compound & symmetry & case & method & remark & result \\
\hline
silyl-transfer reaction Ti(CH$_{3}$)Cl$_{3}$ + Si$_{2}$Cl$_{6}$ → Ti(SiCl$_{3}$)Cl$_{3}$ + SiCl$_{3}$CH$_{3}$ in the gas phase & - & - & ωB97M-V//ωB97X-D3(BJ) & not checked against measurements & ΔH of reaction at 298 K -27.2 kJ/mol; Gibbs free energy change for the reaction at 100 °C and 1 bar -27.1 kJ/mol; Gibbs free energy change for the reaction at 200 °C and 1 bar -26.4 kJ/mol; Gibbs free energy change for the reaction at 300 °C and 1 bar -25.6 kJ/mol; Gibbs free energy change for the reaction at 400 °C and 1 bar -24.6 kJ/mol \\
Al(CH$_{3}$)$_{3}$I(ads) → Al(CH$_{3}$)$_{2}$I(ads) + CH$_{3}$(ads) on Mo(111) & - & - & optB88-vdW//rev-vdW-DF2 & the same calculation in rev-vdW-DF2 missed its lab check; only an estimate, as no saddle converged; further bonds break past the saddle & intrinsic activation energy of the surface step, from the adsorbed reactant 0.06 eV \\
amorphous In-Zn oxide (In:Zn = 1:1) & - & O atom (neighbours Zn at 2.02 Å (which has 4 O), In at 2.12 Å (5 O), In at 2.16 Å (5 O), Zn at 2.26 Å (4 O); 1.61 Å from the defect) at an O vacancy (charge +2; the missing O was bonded to 2 In and 2 Zn; nearest metals Zn at 2.1 Å, Zn at 2.2 Å, In at 2.3 Å, In at 2.8 Å and In at 3.3 Å) & r2SCAN meta-GGA & not checked against measurements; a learned potential made the glass; without the cell's charged background, about 0.2 eV higher per unit of positive charge; with the core hole its sign may differ & O 1s binding energy shift in the initial-state approximation, relative to the O mean in the pristine film 1.10 eV; defect-induced initial-state shift in the O 1s binding energy of the same atom 1.06 eV \\
gaseous RuCp(OH) & - & - & ωB97X-D3(BJ) & - & molecular dipole moment 1.73 D \\
ordered Hf$_{0.5}$Zr$_{0.5}$O$_{2}$ & #7 & O vacancy defect next to W substituting for Hf (Vac$_{O}$–W$_{Hf}$), ordered alloy, lowest-energy configuration for each charge state & r2SCAN meta-GGA & not checked against measurements & minimum principal component of the elastic dipole tensor, charge state +4, Fermi level at the valence band maximum (positive for expansion) -10.4 eV; intermediate principal value of the elastic dipole tensor (positive = expansive) for charge state +4, Fermi level at the VBM 1.7 eV; highest principal component of the elastic dipole tensor, P$_{max}$ (charge state +4, Fermi level at the valence band maximum, positive for expansion of the host) 11.4 eV \\
initially bare Ru(10-10), then modified (added O: 13.1 per nm²) & - & recoil ejection of RuO from the surface, kick along the outward normal to the group RuO as a whole with ligands that it shared with its neighbours, which has 8 Ru-Ru, 2 Ru-O and 2 O-Ru bonds to the surface and whose Ru lies 1.59 Å below the highest atom, 0.92 nm² cell at 0 K, one trajectory after a recoil of 10.74 eV & r2SCAN molecular dynamics & - & magnetization integrated over the atomic spheres of the RuO at 146.07 fs 3.35 μB; magnetization integrated over the atomic spheres of the RuO at 200.06 fs 3.36 μB \\
gas-phase oxidative addition of CH$_{4}$ to Ir(Me-amd)(CO) to give IrH(Me-amd)(CH$_{3}$)(CO) & - & Me-amd: N,N'-dimethylacetamidinate & r2SCAN-D4//ωB97X-D3(BJ) & the same calculation in ωB97M-V missed its lab check on activation energies & H(TS) − ΣH(isolated starting reactants) at 298 K for step 2 of 2 on the singlet path -77.0 kJ/mol \\
amorphous InGaZnO$_{4}$ with 6.9 OH/nm² & - & gain peak (mostly the O-H stretch of OH bonded to two Zn) in the infrared difference spectrum (after less before, reacting groups only, field normal to the surface, 20 cm-1 line width) of the step O-H* + O-SiH2(NHtBu)* → (O)2SiH2* + tBuNH2 (earlier: SiH2(NHtBu)2 binds at O-H and loses NHtBu as tBuNH2), 1.2 nm² per periodic cell & r2SCAN+rVV10 & such values missed their lab check in r2SCAN+rVV10; one small patch, and a learned potential made the glass; the product may have lower forms & harm. freq. 3769 cm-1 \\
α-cristobalite SiO2(101) with 4.9 single silanols per nm² & - & O atom (bonded to C and Al) of intact adsorbed Al(OEt)3, coverage 0.61 per nm² & HSE06 ΔSCF on r2SCAN+rVV10 geometries & not checked against measurements & core-level O 1s binding-energy shift (relative to O bonded to C and Al in gaseous Al(OEt)3) -0.65 eV \\
amorphous In-Ga-O with In:Ga = 1:5 & - & O atom (neighbours Ga at 1.82 Å (which has 4 O), In at 2.12 Å (6 O), In at 2.20 Å (6 O)), no defects, quench #7, broadening = 1 eV, energy calibrated to expt. ZnO peak & LAK with a full core hole on r2SCAN geometries & not checked against measurements; a learned potential made the glass & oxygen K-edge photoabsorption cross section at peak 1 of 4 1.05 Mb; oxygen K-edge photoabsorption cross section at peak 2 of 4 0.95 Mb; σ$_{peak}$ (O K-edge XAS, peak 3 of 4) 0.66 Mb; O K-edge XAS intensity at the top of peak 4 of 4 (as a cross section) 0.42 Mb \\
clean (110) surface of GaAs & - & neutral Si atom on As's site, in-plane supercell area 1.35 nm² & rev-vdW-DF2//r2SCAN+rVV10 & r2SCAN+rVV10 missed its lab check & segregation energy from the sixth atomic layer to the top atomic layer, negative if favourable 0.34 eV; ΔE$_{seg}$(L6→L2), negative for favourable segregation 0.01 eV; E(layer 3) − E(layer 6) 0.03 eV; ΔE(6→4), negative when favorable -0.01 eV \\
gas-phase conversion of SiH$_{2}$Cl$_{2}$ to SiH$_{2}$ClOC(CH$_{3}$)(O) via protonolysis by CH$_{3}$C(O)OH with release of HCl & - & - & ωB97X-D3(BJ) & - & newly formed Si–O bond distance in product 1 1.69 Å; Si-O Mayer BO (bond formed, product 1) 1.10; Hirshfeld atomic charge of silicon in product 1 0.41 e; d(H–Cl) of the new bond in the second product 1.28 Å; Mayer bond order of the new H-Cl bond in the second product 0.99 \\